Computed values

[r2SCAN+rVV10] NbNi2As3 (P-3m1): atomic volume = 15.1 Å³/atom
[r2SCAN] monoclinic Li2BeO2 (P2): atomic volume = 7.9 Å³/atom
[r2SCAN+rVV10] monoclinic NbTeF2 (C2/m): largest local moment = 0.51 μ_B, μ_0M_s = 0.00 T, ferromagnetic stabilization energy relative to the lowest competing magnetic order = -1 meV per magnetic atom
[r2SCAN] triclinic AgScIr2O6 (P-1): net magnetization = 0.01 μB per atom
[r2SCAN+rVV10] (001) monoclinic AlSi5B23 surface (Cm) (remark: may be polar): surface energy = 2.44 J/m^2
[r2SCAN+rVV10] Sr2HgSn (P4/mmm): ρ = 6.46 g/cm³, atomisation energy per atom = 2.72 eV/atom, density of states at the Fermi level = 0.383 per eV per atom
[SCAN] monoclinic magnesium metasilicate (P2_1): net magnetization = 0.00 μB per atom
[LDA against the same mixture relaxed again] orthorhombic LuReN3 (Pnma), compare: mixture: E(compound) − E(competing-phase mixture) in DFT-LDA = -96 meV per atom
[PBEsol+DMFT at 600 K with a fixed double counting, paramagnetic] hexagonal Ti2Fe3Al (P6_3/mmc), double counting: fixed, bands: pbesol, kelvin: 600: band gap of the paramagnetic state from DMFT = 0.0 eV, DMFT mass enhancement = 2.40, Sommerfeld coefficient γ per formula unit from DMFT = 101.3 mJ/(mol K²), largest dynamically screened local magnetic moment along a single axis in the paramagnetic phase (DMFT) = 1.00 μ_B, maximum instantaneous local moment along a single axis (DMFT) = 1.99 μ_B
[r2SCAN, harmonic] rhombohedral silver indium sulfide (R-3m), element: Ag: min ω_opt(Γ) (r2SCAN, < 0 if imaginary) = 62 cm⁻¹, ω_max(Γ) (r2SCAN, no LO-TO splitting) = 279 cm⁻¹, lowest r2SCAN vibrational frequency among modes that double the unit cell (negative for an imaginary mode) = 29 cm⁻¹, frequency of the most unstable phonon mode from r2SCAN (negative, or 0 if all modes are stable) = 0 cm⁻¹, maximum phonon frequency (r2SCAN) = 295 cm⁻¹, r²SCAN mean phonon frequency = 148 cm⁻¹
[r2SCAN] Ca2Gd2O5 (P-3): formation energy = -3.41 eV/atom
[r2SCAN+rVV10, at 300 K with vibrations] tetragonal Sr8CoBi3N3 (P4/mmm): mean atomic volume at room temperature (r²SCAN, lattice vibrations included) = 26.98 Å³/atom